Calculated properties

We ran transition-state theory on RPBE with r2SCAN+rVV10's prefactor on an individual Ru adatom on Ru(0001) with a 25% monolayer coverage of I (remark: not checked against measurements; functionals disagree on its spin; the added element's arrangement is assumed) and found that its rate per path of hopping in the easiest direction (25 °C) is 110000 s⁻¹, its rate per path of hopping in the easiest direction (100 °C) is 3.2e+06 s⁻¹, its rate per path of hopping in the easiest direction (250 °C) is 1.6e+08 s⁻¹ and its rate per path of hopping in the easiest direction (400 °C) is 1.4e+09 s⁻¹. When the band of the rock of CH3 bonded to C (the 2nd highest in wavenumber of 4 such; 4 modes per cell) at the reacting site after the step N-H* + Mo(NtBu)2(NMe2)2 → N-Mo(NtBu)2(NMe2)* + HNMe2 on β-Si₃N₄(0001) (NH₂: 6.0 nm⁻², NH: 6.0 nm⁻²) (in-plane cell area of 1.5 nm²) is calculated with r2SCAN+rVV10 (remark: not checked against measurements; the product may have lower forms), the infrared intensity (per cell, field normal to the surface) is 0.8 km/mol. We ran RPBE//rev-vdW-DF2 on an adlayer of atomic Ir on Ir(100) (in-plane cell area 1.19 nm²) (remark: not checked against measurements; lies above a mixture of thinner and denser layers in rev-vdW-DF2) and found that its mean formation energy per adsorbate (2.5 per nm², against Ir(s)) is 0.33 eV, its mean formation energy per adsorbate (5.0 per nm², against Ir(s)) is 0.25 eV, its mean formation energy per adsorbate (7.6 per nm², against Ir(s)) is 0.17 eV and its mean formation energy per adsorbate (10.1 per nm², against Ir(s)) is 0.09 eV. We ran HSE06 on r2SCAN geometries on an O atom (bonded to 3 In and 1 Zn at 1.88 to 2.24 Å) in amorphous In-Ga-Zn oxide (In:Ga:Zn = 4:1:1) (defect-free, quenched sample 7) (remark: such values missed their lab check; a learned potential made the glass) and found that its quadrupole coupling C_Q of ¹⁷O is -1.16 MHz. When a boron-for-magnesium substitution in B1 magnesium oxide (spin-polarized, total moment 1 μB at charge state 0 and 0 μB at charge state -1) is calculated with HISS (remark: a lower electronic state was found; other motions may carry the capture; one vibration describes it poorly; such barriers missed their lab check, and real ones can be far lower), the Marcus capture barrier (hole capture at charge -1) is 1.91 eV. When an ordered monolayer of the amine C18H39N (R-NH2 → RNH2*, R = octadecyl) on bare ZrN(100) (4.77 molecules per nm², 1 per cell) is calculated with rev-vdW-DF2, the number of gauche bonds in the tails is 0 per cell, the mean number of bonds to the surface is 1 per molecule and the bond length from the molecule's N to the surface's Zr is 2.45 Å. We ran r2SCAN+rVV10 on the reaction Ge-O + HCl → Ge-Cl + H-O of one molecule with one Ge-O bond in a-GeO₂ (attack on Ge bonded to 4 O, cleaving one typical 1.74 Å bond to O that bridges 2 Ge at 126°) (remark: this method missed its lab check on reaction energies; a learned potential made the glass; the attacked bond doesn't fully break) and found that its free energy of reaction (each gas at 1 bar, 25 °C) is 1.13 eV, its free energy of reaction (each gas at 1 bar, 400 °C) is 1.70 eV and its free energy of reaction (each gas at 1 bar, 900 °C) is 2.44 eV. When interstitial C at the Σ5 (310)[001] symmetric tilt grain boundary in fcc Cu (coverage of 1 C per 0.20 nm² of grain boundary, strained in tension perpendicular to the boundary at 0 K without Poisson contraction, 40-site bicrystal supercell with a smallest lateral dimension of 3.6 Å and boundaries separated by 12 Å) is calculated with PBEsol (remark: not checked against measurements; usually a few % past an instability), the ideal tensile strength (the highest normal stress) is 17.2 GPa. We ran r2SCAN ΔSCF on r2SCAN+rVV10 geometries on a C atom (in C6H6N; bonded to H and 2 C, and to Mo of the surface; C-C 1.43 to 1.45 Å, C-surface Mo 2.39 Å) of the adsorbed product of the step aniline → NHPh* + H* (aniline dissociates at a bond to H) on pristine Mo(110) (adsorbate coverage of 0.89 per nm²) (remark: not checked against measurements; the product may have lower forms) and found that its core-level C 1s binding-energy shift (relative to C bonded to H and 2 C in gaseous aniline, C-C 1.39 to 1.40 Å, after adding the adsorbate-free surface's work function) is -0.71 eV, its initial-state part of the C 1s shift (relative to C bonded to H and 2 C in gaseous aniline, C-C 1.39 to 1.40 Å, after adding the adsorbate-free surface's work function) is 2.13 eV and its final-state (screening) part of the C 1s shift (relative to C bonded to H and 2 C in gaseous aniline, C-C 1.39 to 1.40 Å, after adding the adsorbate-free surface's work function) is -2.84 eV. We ran ωB97M-V on a saddle from the learned potential OrbMol-v2 on PtHF₅ + H₂ → PtH₂F₄ + HF (gas-phase protonolysis) (remark: not checked against measurements; DFT didn't confirm this saddle; a species has a lower, rearranged form; strong spin-orbit coupling is left out) and found that its transition-state electronic energy relative to the separated reactants (triplet path, step 1 of 2) is 4.1 kJ/mol. When a C atom (in a molecule with no bond to the surface; bonded to 3 H and C; one of 2 alike) of intact adsorbed iPrOH on OH/H-terminated Si(100)-(2×1) (one of each per dimer, all OH on the same side of the dimer row) (adsorbate coverage of 0.85 per nm²) is calculated with PBEsol ΔSCF on r2SCAN+rVV10 geometries (remark: not checked against measurements; the surface is metastable, as it has a lower form), the core-level C 1s binding-energy shift (relative to C bonded to 3 H and C in gaseous iPrOH, a mean over 2 such atoms) is -1.31 eV. When a surface O atom (bonded to 4 La; 0.9 Å below the adsorbate-free surface's top heavy atom) beside reacted HCl (split into Cl (on La) and H (on O)) on adsorbate-free hexagonal La₂O₃(0001) (adsorbate coverage of 0.83 per nm²) is calculated with PBEsol ΔSCF on r2SCAN+rVV10 geometries (remark: its lab check passed, but had no case like this; other products may be lower; a little less sure, as it converged slowly), the core-level O 1s binding energy (from the vacuum level of the adsorbate-free surface, calibrated to one measured line) is 533.31 eV.